Computed values

Calculations on the Ti-Cu-Zn-Al compound TiCuZnAl (space group Pmmm) with r2SCAN meta-GGA yield a mean atomic volume of 14 Å³/atom.